Calculated properties

orthorhombic sodium cadmium telluride Na2CdTe2 in No. 72 by r2SCAN+rVV10 → density 4.48 g/cm³, energy above competing phases 28 meV/atom, cohesive energy 2.58 eV/atom
Mo3CrRh12 in P-6m2 by DFT-r2SCAN → density 11.76 g/cm³, cohesive energy 5.58 eV/atom, states at Fermi level 0.82 per eV per atom
tetragonal gold aluminum silicide AuAlSi2 in No. 129 by DFT-r2SCAN → density 6.68 g/cm³, energy above competing phases 285 meV/atom, cohesive energy 4.01 eV/atom, states at Fermi level 0.27 per eV per atom
tetragonal lithium manganese arsenide LiMnAs in No. 129 by r2SCAN+rVV10 → density 4.42 g/cm³, energy above competing phases -60 meV/atom, cohesive energy 3.41 eV/atom; vs expt.: density = 4.02 g/cm³ (LiMnP type, measured density)
VCu in P4/nmm by DFT-r2SCAN → density 7.54 g/cm³, energy above competing phases 31 meV/atom, cohesive energy 4.25 eV/atom, states at Fermi level 0.68 per eV per atom
trigonal yttrium silver scandium oxide YAg2ScO4 in No. 162 by DFT-r2SCAN → density 5.69 g/cm³, energy above competing phases 17 meV/atom, cohesive energy 5.63 eV/atom
Cd3Cr9TeS15 in Pm by DFT-r2SCAN → density 4.28 g/cm³, energy above competing phases 35 meV/atom, cohesive energy 3.85 eV/atom
monoclinic samaria by DFT-r2SCAN → density 7.74 g/cm³; vs expt.: density = 7.43 g/cm³ (monoclinic)
trigonal intermetallic AlSn2Bi in No. 156 by r2SCAN+rVV10 → density 5.88 g/cm³, energy above competing phases 20 meV/atom, cohesive energy 3.29 eV/atom, states at Fermi level 0.04 per eV per atom
tetragonal Fe8S7Cl in No. 99 by DFT-r2SCAN → density 3.77 g/cm³, energy above competing phases 73 meV/atom, cohesive energy 4.22 eV/atom, states at Fermi level 0.33 per eV per atom
orthorhombic zinc iron scandium oxide Zn2FeScO5 in No. 58 by r2SCAN+U → density 4.95 g/cm³, energy above competing phases 30 meV/atom
rhombohedral ruthenium carbide Ru7C in No. 166 by DFT-r2SCAN → density 11.77 g/cm³, energy above competing phases 90 meV/atom, cohesive energy 6.37 eV/atom, states at Fermi level 0.69 per eV per atom
monoclinic magnesium niobium silicide MgNb2Si in No. 12 by DFT-r2SCAN → density 5.51 g/cm³, energy above competing phases 64 meV/atom, cohesive energy 5.24 eV/atom, states at Fermi level 0.57 per eV per atom
monoclinic copper ruthenium oxide Cu2RuO5 in No. 15 by DFT-r2SCAN → density 5.96 g/cm³, energy above competing phases 26 meV/atom, cohesive energy 4.37 eV/atom
monoclinic intermetallic ScTi2Mn in No. 12 by DFT-r2SCAN → density 4.66 g/cm³, energy above competing phases 54 meV/atom, cohesive energy 4.16 eV/atom, states at Fermi level 0.81 per eV per atom
tetragonal intermetallic Co3In in No. 129 by DFT-r2SCAN → density 8.60 g/cm³, energy above competing phases 83 meV/atom, cohesive energy 4.07 eV/atom, states at Fermi level 0.63 per eV per atom
ScSn2 in I41/amd by DFT-r2SCAN → density 6.64 g/cm³, energy above competing phases -10 meV/atom, cohesive energy 3.99 eV/atom, states at Fermi level 0.47 per eV per atom
K2BaMgI6 in Cmc21 by DFT-r2SCAN → density 3.56 g/cm³, energy above competing phases 16 meV/atom, cohesive energy 2.96 eV/atom
monoclinic bismuth platinum oxide BiPtO4 in No. 13 by r2SCAN+rVV10 → density 10.26 g/cm³, energy above competing phases 140 meV/atom, cohesive energy 4.21 eV/atom, states at Fermi level 0.30 per eV per atom
triclinic titanium tungsten oxide TiWO5 in No. 2 by r2SCAN+rVV10 → density 6.62 g/cm³, energy above competing phases 32 meV/atom, cohesive energy 6.69 eV/atom
SrCaFe3RuSi4 in P4/nmm by DFT-PBEsol → density 5.30 g/cm³, energy above competing phases 79 meV/atom, states at Fermi level 0.66 per eV per atom
orthorhombic sodium cadmium oxide Na4CdO3 in No. 44 by r2SCAN+rVV10 → density 3.54 g/cm³, energy above competing phases 21 meV/atom, cohesive energy 3.17 eV/atom
clinoenstatite (magnesium metasilicate) by DFT-r2SCAN → density 3.21 g/cm³, energy above competing phases -7 meV/atom, cohesive energy 6.05 eV/atom; vs expt.: density = 3.21 g/cm³ (clinoenstatite, typical value for natural mineral)
triclinic Co2B2O3Se3 in No. 1 by r2SCAN+rVV10 → density 4.73 g/cm³, energy above competing phases 81 meV/atom, cohesive energy 5.31 eV/atom, states at Fermi level 0.11 per eV per atom